Computed values

phonons alone in r2SCAN, at 300 K gives Zn2Pt3LiH (P4/mmm) a mean free path of conduction electrons at room temperature with the r2SCAN meta-GGA of 29.3 nm. phonons alone in r2SCAN, at 300 K predicts that BeNi3Mg2 (R-3m) has a mean free path of conduction electrons at room temperature with the r2SCAN meta-GGA of 9.9 nm. phonons alone in r2SCAN, at 300 K predicts that NiSrGe3 (I4mm) has a mean free path of conduction electrons at room temperature with the r2SCAN meta-GGA of 8.4 nm. phonons alone in r2SCAN, at 300 K predicts that NbSiB (Cmcm) has a mean free path of conduction electrons at room temperature with the r2SCAN meta-GGA of 27.3 nm. phonons alone in r2SCAN, at 300 K gives Ti5ON4 (R-3m) a mean free path of conduction electrons at room temperature with the r2SCAN meta-GGA of 1.6 nm. phonons alone in r2SCAN, at 300 K gives AlMgY (P-62m) a mean free path of conduction electrons at room temperature with the r2SCAN meta-GGA of 21.1 nm. phonons alone in r2SCAN, at 300 K gives Cu3Ca2NaSb3 (P-6m2) a mean free path of conduction electrons at room temperature with the r2SCAN meta-GGA of 17.3 nm. phonons alone in r2SCAN, at 300 K predicts that Cd2Pd2Sr (I4/mmm) has a mean free path of conduction electrons at room temperature with the r2SCAN meta-GGA of 21.1 nm. phonons alone in r2SCAN, at 300 K gives rocksalt NiH a mean free path of conduction electrons at room temperature with the r2SCAN meta-GGA of 15.0 nm. phonons alone in r2SCAN, at 300 K gives Ti4N5 (I4/m) a mean free path of conduction electrons at room temperature with the r2SCAN meta-GGA of 2.9 nm. phonons alone in r2SCAN, at 300 K predicts that rocksalt BiY (Fm-3m) has a mean free path of conduction electrons at room temperature with the r2SCAN meta-GGA of 32.1 nm. phonons alone in r2SCAN, at 300 K gives Al3AuY (I4mm) a mean free path of conduction electrons at room temperature with the r2SCAN meta-GGA of 13.3 nm. phonons alone in r2SCAN, at 300 K predicts that Os2YSi2 (I4/mmm) has a mean free path of conduction electrons at room temperature with the r2SCAN meta-GGA of 7.3 nm. phonons alone in r2SCAN, at 300 K gives ZnPt2Li (P4/mmm) a mean free path of conduction electrons at room temperature with the r2SCAN meta-GGA of 32.0 nm. phonons alone in r2SCAN, at 300 K predicts that RhCa2LiN2 (Pmmm) has a mean free path of conduction electrons at room temperature with the r2SCAN meta-GGA of 29.1 nm. phonons alone in r2SCAN, at 300 K predicts that YTe (P6_3/mmc) has a mean free path of conduction electrons at room temperature with the r2SCAN meta-GGA of 5.0 nm.